Computed values

crystal; symmetry; method; remark; onset of direct absorption at 1 per μm [eV]; theoretical onset above band gap [eV]; onset of direct absorption at 10 per μm [eV]; direct absorption at 589 nm [per μm]; efficiency of an ideal solar cell 0.5 μm thick by direct absorption [%]
K2SrMgCl6; P21/c, monoclinic; r2SCAN+rVV10 shifted to the HSE06 gap; -; 6.90; 0.05; 7.57; 0.00; 0.0
ordered Rb2Se0.5S0.5; R-3m, rhombohedral; r2SCAN+rVV10 shifted to the HSE06 gap; -; 3.20; 0.40; 3.76; 0.00; 2.9
Na2Sb4O7; C2/c, monoclinic; r2SCAN shifted to the HSE06 gap; -; 4.36; 0.32; 4.61; 0.00; 0.0
Y2O2(CN2); P63/mmc, hexagonal; r2SCAN shifted to the HSE06 gap; -; 5.91; 0.72; 6.08; 0.00; 0.0
Cs4AuBrF2; I4/mmm, tetragonal; r2SCAN+rVV10 shifted to the HSE06 gap; -; 3.56; 0.02; 3.87; 0.00; 1.0
Rb2YF5; Pnma, orthorhombic; r2SCAN shifted to the HSE06 gap; -; 9.09; 0.19; 9.98; 0.00; 0.0
Cd2CoBr6; P-31m, trigonal; r2SCAN+U+rVV10 shifted to the HSE06 gap; -; 3.82; 0.22; 4.83; 0.00; 0.3
ordered Ga1.5Al0.5O3; P-1, triclinic; r2SCAN shifted to the HSE06 gap; -; 4.73; 0.10; 5.76; 0.00; 0.0
Ba2CoCl6; P21/c, monoclinic; r2SCAN+U+rVV10 shifted to the HSE06 gap; -; 4.47; 0.19; 5.94; 0.00; 0.0
Sr2Co(CO3)F5; P21/c, monoclinic; r2SCAN+U shifted to the HSE06 gap; -; 4.66; 0.04; 4.73; 0.00; 0.0
C18H10ClN3O3; P-1; r2SCAN+rVV10 shifted to the HSE06 gap; -; 3.68; 0.05; 4.75; 0.00; 0.6
CsFeAlH6; P312, trigonal; r2SCAN shifted to the HSE06 gap; -; 3.24; 0.27; 3.66; 0.00; 2.4
Ba2BeH6; P-3m1, trigonal; r2SCAN shifted to the HSE06 gap; -; 3.55; 0.53; 3.93; 0.00; 0.9
ordered Rb0.5Na0.5YCl4; P2/m, monoclinic; r2SCAN+rVV10 shifted to the HSE06 gap; -; 6.31; 0.77; 6.44; 0.00; 0.0
CaPb2Cl6; P42/mnm, tetragonal; r2SCAN+rVV10 shifted to the HSE06 gap; -; 4.93; 0.28; 5.09; 0.00; 0.0
RbPb2LaCl8; Pmmm, orthorhombic; r2SCAN+rVV10 shifted to the HSE06 gap; -; 4.81; 0.44; 5.09; 0.00; 0.0
Cs3TmF6; P-1, triclinic; r2SCAN shifted to the HSE06 gap; 4f levels left out; 8.40; 0.22; 9.50; 0.00; 0.0
Cs3HgBr5; Pnma, orthorhombic; r2SCAN+rVV10 shifted to the HSE06 gap; -; 3.70; 0.08; 4.10; 0.00; 0.6
K2ZnSnF6; R-3, rhombohedral; r2SCAN shifted to the HSE06 gap; -; 4.91; 0.54; 4.91; 0.00; 0.0
Cs3CaF7; Cm, monoclinic; r2SCAN shifted to the HSE06 gap; -; 2.91; 0.03; 4.67; 0.00; 4.9
SnP3O9; P312, trigonal; r2SCAN shifted to the HSE06 gap; -; 4.66; 0.01; 5.02; 0.00; 0.0
Cu3Cr4(PO4)6; P-1, triclinic; r2SCAN+U shifted to the HSE06 gap; -; 3.26; 0.01; 3.43; 0.00; 2.4
Ba2InAlO5; P63/mmc, hexagonal; r2SCAN shifted to the HSE06 gap; -; 3.65; 0.22; 5.11; 0.00; 0.9
Cs4ZnO3; P21/c, monoclinic; r2SCAN+rVV10 shifted to the HSE06 gap; -; 3.44; 0.20; 4.12; 0.00; 1.5